First-principles data

Compound	Case	Functional	Remark	Result
a-La$_2$O$_3$/a-HfO$_2$ stack	model's 7 O atoms bonded to three La in the amorphous La2O3 in a stack	PBEsol on HSE06 geometries	atoms' shifts narrowly missed their lab check; one small model of the interface	mean initial-state O 1s binding energy shift relative to the average in the amorphous La$_2$O$_3$ interior -0.15 eV; lower end of the range of initial-state O 1s binding energy shifts from the average line inside the amorphous La$_2$O$_3$ -0.27 eV; max. initial-state O 1s BE shift (vs. mean BE inside the a-La$_2$O$_3$) -0.04 eV
Ge–F hydrolysis of [GeF$_4$-F]⁻ (aq, HF-assisted)	plus 3 explicit H2O, etchant conc. 1 M, proceeding associatively	B3LYP-D4/C-PCM	this method missed its lab check	increase in Gibbs energy at 25 °C across the pair of points setting the barrier in ωB97M-V 59.5 kJ/mol
adsorbate-free Al(111)	band of the symmetric Hf-Cl stretch of Cl bonded to Hf (one mode per cell) at the reacting site after the step HfCl4 → HfCl3* + Cl*, lateral cell size 1.1 nm²	r2SCAN+rVV10	the product may have lower forms	average length of the bonds undergoing the stretching vibration 2.334 Å; axial component of the bond's Cartesian interatomic force constant 12.9 eV/Å²
gas-phase reaction Si(OH)(OtBu)3 → Si(OH)(OtBu)2 + OtBu	-	a collision-limit estimate on ωB97M(2)//PBE0-D3(BJ)	not checked against measurements	maximum possible log10 k∞ at 200 °C, k∞ in s⁻¹ -37.3; maximum possible log10 k∞ at 300 °C, k∞ in s⁻¹ -27.1; maximum possible log10 k∞ at 400 °C, k∞ in s⁻¹ -19.9
(0001)-oriented β-Si$_3$N$_4$ covered by OH and NH species at respective areal densities of 6.0 and 6.0 per nm²	etch step (*N)SiF3 + HF(g) → *NH + SiF4(g) (HF breaking the last Si-N back bond; once the site has reacted with 2 HF), periodic slab with a lateral area of 1.50 nm²	rev-vdW-DF2//r2SCAN+rVV10	not checked against measurements; the reference surface relaxed to a lower form; the surface is metastable, as it has a lower form	energy change on adsorption of the intact reactant (negative if bound) -0.63 eV; overall reaction energy (isolated reactants to isolated products) -0.73 eV; ΔE (separated reactants → adsorbed products) -0.94 eV; desorption energy of the gas-phase product 0.21 eV
clean platinum (111) surface	pyridine adsorbed, lateral cell area: 1.07 nm²	transition-state theory on optB88-vdW//r2SCAN+rVV10	not checked against measurements; its electronic state is in doubt	activation energy for molecular desorption from the Arrhenius equation at 250 °C 1.37 eV; log10 of the rate coefficient for molecular desorption in s⁻¹ at 150 °C 2.8; log10 of the rate coefficient for molecular desorption in s⁻¹ at 250 °C 5.9; log10 of the rate coefficient for molecular desorption in s⁻¹ at 350 °C 8.0; log10 of the rate coefficient for molecular desorption in s⁻¹ at 450 °C 9.5
product complex of the gas-phase reaction Si(CH3)2(N(CH3)2)2 + SiH(OSiH3)3 → SiH(CH3)2(N(CH3)2) + Si(OSiH3)3(N(CH3)2)	singlet; second reactant: a molecular model of a hydride; surface modeled: silica	ωB97X-D3(BJ)	-	d(Si–N) for the bond broken by the reaction 4.17 Å; Mayer bond order of the Si–N bond broken in the reaction 0.00; d(Si–H) for the bond broken by the reaction 3.19 Å; Mayer bond order of the Si–H bond broken in the reaction 0.00; distance between the Si and H atoms that become bonded in the reaction 1.49 Å; Si-H Mayer bond order (bond formed by the reaction) 0.93
free pair of neutral manganese and germanium atoms	lowest-energy electronic solution found, vs. two non-interacting atoms	scalar-relativistic PBE0	not checked against measurements	two-body interaction energy at 1.2 Å separation 39.95 eV; two-body interaction energy at 1.3 Å separation 25.50 eV; two-body interaction energy at 1.4 Å separation 15.98 eV; two-body interaction energy at 1.5 Å separation 9.827 eV; two-body interaction energy at 1.6 Å separation 5.818 eV; two-body interaction energy at 1.8 Å separation 1.149 eV